Compound & Symmetry & Theory & Remark & Energy relative to the composition-weighted average of LaCu5 and LaPt5 in their P6/mmm forms [meV/atom] \\
\hline
LaCuPt4 & Cmmm, No. 65 & DFT-PBE & doubtful: it includes the strain energy of another functional's geometry & -66.81 \\